CH2CHCH2/Cu(111) adsorption system | r2SCAN+rVV10//rev-vdW-DF2 (remark: the same calculation in rev-vdW-DF2 missed its lab check) | formation energy (against CH4(g) and H2(g)): 3.03 eV
clean NiAl(110) surface, Br atom (bonded to Al and 2 Ni of the surface; one of 2 alike) of reacted Br2 (split into 2 × Br (on Al and Ni)), adsorbate coverage of 1.08 per nm² | PBEsol ΔSCF on r2SCAN+rVV10 geometries (remark: its lab check passed, but had no case like this; other products may be lower) | core-level Br 3d5/2 binding energy (from the Fermi level, calibrated to one measured line): 69.34 eV
a-SiO2 slab with 4.1 surface OH per nm², reaction O-H* + Si3H8 → O-SiH(SiH3)2* + H2, supercell area of 1.45 nm² | r2SCAN+rVV10 (remark: one patch of a glass that a learned potential made; the slab has a lower form) | length of the new Si-O bond in the product: 1.67 Å
clean tungsten (110) surface, reaction MoOCl4 → MoOCl3* + Cl* at a full inhibitor layer of acetic acid (bound by AcOH → C2H3O2* + ½ H2; 7.4 per nm²), lateral cell area 1.48 nm², under 10 Pa of gas | transition-state theory on r2SCAN+rVV10 (remark: not checked against measurements; each molecule is taken to wait as the bound ion; from a constrained structure, not a true saddle; the adsorbed precursor is ionized, so this holds only at about one per cell; the inhibitors move aside, over an unknown barrier; the top may be a constrained point on the way into the layer; with estimated vibrations) | Arrhenius activation energy of the reaction from the adsorbed state (400 °C): 2.57 eV | log10 of the prefactor of the reaction from the adsorbed state in s⁻¹ (400 °C): 11.8 | log10 of the rate constant of the reaction from the adsorbed state in s⁻¹ (400 °C): -7.4 | log10 of the forward rate per site in s⁻¹, ignoring the reverse reaction (400 °C): -7.4